{"compound": "orthorhombic cesium chlorochromate", "space_group": "Pnma", "method": "r²SCAN", "modulus of elasticity in shear [GPa]": 7.2, "Young modulus [GPa]": 18.4, "Poisson ratio": 0.28, "ρ [g/cc]": 3.41, "bulk modulus [GPa]": 14.1, "universal anisotropy factor A_U": 0.86}
{"compound": "Ir4Zn3Ga", "space_group": "I4/mmm", "method": "r²SCAN", "modulus of elasticity in shear [GPa]": 105, "Young modulus [GPa]": 276, "Poisson ratio": 0.31, "ρ [g/cc]": 15.8, "bulk modulus [GPa]": 237, "universal anisotropy factor A_U": 0.24}
{"compound": "monoclinic KSnS₄", "space_group": "P2₁/c", "method": "r²SCAN+rVV10", "modulus of elasticity in shear [GPa]": 12.6, "Young modulus [GPa]": 32.1, "Poisson ratio": 0.27, "ρ [g/cc]": 2.97, "bulk modulus [GPa]": 21.2, "universal anisotropy factor A_U": 1.5, "experiment": "density = 2.95 g/cm³ (monoclinic, X-ray)"}
{"compound": "rhombohedral CaNiPd₂Ga₄", "space_group": "R3̄m", "method": "r²SCAN", "modulus of elasticity in shear [GPa]": 32.4, "Young modulus [GPa]": 86.5, "Poisson ratio": 0.34, "ρ [g/cc]": 7.21, "bulk modulus [GPa]": 83.4, "universal anisotropy factor A_U": 3.0}
{"compound": "trigonal Sr₃CuTe₂O₉", "space_group": "P3̄m1", "method": "r²SCAN", "modulus of elasticity in shear [GPa]": 41.4, "Young modulus [GPa]": 112, "Poisson ratio": 0.36, "ρ [g/cc]": 6.00, "bulk modulus [GPa]": 131, "universal anisotropy factor A_U": 1.4}
{"compound": "rhombohedral Y₃Ni₈In", "space_group": "R3m", "method": "r²SCAN", "modulus of elasticity in shear [GPa]": 51.5, "Young modulus [GPa]": 137, "Poisson ratio": 0.33, "ρ [g/cc]": 8.03, "bulk modulus [GPa]": 135, "universal anisotropy factor A_U": 0.30}
{"compound": "Fe4ZnAl5", "space_group": "Pmmm", "method": "r²SCAN", "modulus of elasticity in shear [GPa]": 74.2, "Young modulus [GPa]": 186, "Poisson ratio": 0.25, "ρ [g/cc]": 5.44, "bulk modulus [GPa]": 125, "universal anisotropy factor A_U": 1.0}
{"compound": "tetragonal VRuAu", "space_group": "P4/nmm", "method": "r²SCAN", "modulus of elasticity in shear [GPa]": 68.9, "Young modulus [GPa]": 185, "Poisson ratio": 0.34, "ρ [g/cc]": 13, "bulk modulus [GPa]": 196, "universal anisotropy factor A_U": 0.49}